Computed values

formula  symmetry  functional  result
CaCu₆Sb₂  P4/mmm  r²SCAN  real part of the relative permittivity at 633 nm -4.8; absorptive part ε2 of the complex permittivity for 633 nm light 12
HfZr₂Ni₂  P4/mbm  r²SCAN  formation energy from the elements -0.32 eV atom⁻¹
C₂₂H₃₂N₄O₄  P1̄  r²SCAN+rVV10  average Bader volume per C atom 9.1 Å3; average Bader volume per H atom 5.6 Å3; average Bader volume per O atom 16.8 Å3; average Bader volume per N atom 14.0 Å3
Fr₃MnCl₅  I4/mcm  r²SCAN+U+rVV10  average volume per atom 35.6 A^3/atom
ordered Sr₀.₇₅Ca₀.₂₅Mg₂  R3m  r²SCAN  real part of the relative permittivity at 633 nm -13; absorptive part ε2 of the complex permittivity for 633 nm light 5.7
KLaZrO₄  P4̄2₁m  r²SCAN  energy separation between the two highest valence bands 0.00 eV
Bi₆FeP₂O₁₄F₂  C2/c  HSE  calculated smallest direct band-gap energy Eg,dir 2.01 eV; calculated electronic band gap Eg with SOC included 1.60 eV
CuSnAs₂  I4̄2d  r²SCAN  mean Bader effective charge QB of Cu 0.22 e; mean Bader effective charge QB of Sn 0.74 e; mean Bader effective charge QB of As -0.48 e